formula; symmetry; functional; Drude plasma frequency [eV]; square root of the mean-square Fermi velocity [×10⁵ m/s]; resistivity–mean free path product (ρλ) [×10⁻¹⁶ Ω m²]; minimum plasma energy ħω_p [eV]; maximum plasma energy ħω_p [eV]; resistivity scaling figure of merit ρλ for the best axis [×10⁻¹⁶ Ω m²]
La2ZrRh4As3; P-4m2, #115; r²SCAN; 1.82; 1.97; 32.9; 1.64; 1.90; 29.6
Sr2Ru5Ga9; I4/mmm, #139; r²SCAN; 2.11; 2.60; 31.3; 2.00; 2.17; 30.3
BaCuSn2Se4; Cmcm, #63; r2SCAN+rVV10; 2.27; 4.19; 41.6; 1.95; 2.81; 26.9
MnAu4Al; C2/m, #12; r²SCAN; 5.23; 8.34; 15.8; 4.38; 5.65; 13.8
V5Zn; Cmmm, #65; r²SCAN; 5.13; 3.35; 7.01; 2.94; 6.50; 4.31
TiCr2Co9; R3m, #160; r²SCAN; 3.16; 2.34; 14.0; 2.82; 3.74; 9.91
LaMgIr; Pnma, #62; r²SCAN; 3.28; 4.32; 21.8; 2.85; 3.56; 17.1
CaY3Mg6; P21/m, #11; r²SCAN; 2.30; 2.93; 29.9; 1.99; 2.64; 24.0
LaMnCuP2; I-4m2; r²SCAN; 1.88; 3.59; 53.1; 1.85; 1.94; 49.5
Y6Ag2In; Immm; r²SCAN; 1.46; 1.60; 40.9; 1.31; 1.67; 31.5
Sr3Au4Sb2; C2/m; r2SCAN+rVV10; 3.30; 6.89; 33.1; 0.63; 4.26; 20.9
Ba2La4As3O2; I4/mmm; r2SCAN+rVV10; 2.55; 4.77; 39.9; 0.26; 3.11; 26.8